O vacancy near the interface of nitrided SiO2 on Si(001), 5.0 Å into the amorphous SiO2 from interface 1, total charge 0, reaction: Si-Si + H2 → Si-H + H-Si
functional: r2SCAN + transition-state theory with a kT/h prefactor
remark: one path at one site in one model; not checked against measurements
log10 k_f (k_f in s⁻¹, ZPE-corrected) at 125 °C: -18.0
log10 k_f (k_f in s⁻¹, ZPE-corrected) at 400 °C: -5.1
log10 of the backward rate constant in s⁻¹, including ZPE correction, at 125 °C: -13.5
log10 of the backward rate constant in s⁻¹, including ZPE correction, at 400 °C: -2.5

Si dangling bond back-bonded to three C atoms near the interface of SiO2 on the polar (0001) and (000-1) faces of 4H-SiC, 0.8 Å into the 4H-SiC from interface 1, the Si face, (0001), of 4H-SiC against SiO2, total charge +1, reaction: Si-H + H in a bond of the channel → bare Si + H2
functional: r2SCAN + transition-state theory with a kT/h prefactor
remark: one path at one site in one model; the H2 is bound to the site; the same calculation in HSE06 missed its lab check
log10 k_f (k_f in s⁻¹, ZPE-corrected) at 125 °C: 8.0
log10 k_f (k_f in s⁻¹, ZPE-corrected) at 400 °C: 10.2
log10 of the backward rate constant in s⁻¹, including ZPE correction, at 125 °C: 2.1
log10 of the backward rate constant in s⁻¹, including ZPE correction, at 400 °C: 6.8

SiO2 on pseudomorphic Si0.75Ge0.25(001) with the in-plane lattice constant of Si, Si dangling bond (backed by two Si and one Ge, a centre of the Pb family) near the interface, 0.9 Å into the Si0.75Ge0.25 from interface 1, total charge 0, reaction: Si-Cl + H2O → Si-OH + HCl
functional: r2SCAN+rVV10 + transition-state theory with a kT/h prefactor
remark: one path at one site in one model; not checked against measurements
log10 k_f (k_f in s⁻¹, ZPE-corrected) at 125 °C: 4.8
log10 k_f (k_f in s⁻¹, ZPE-corrected) at 400 °C: 8.4
log10 of the backward rate constant in s⁻¹, including ZPE correction, at 125 °C: 9.6
log10 of the backward rate constant in s⁻¹, including ZPE correction, at 400 °C: 11.2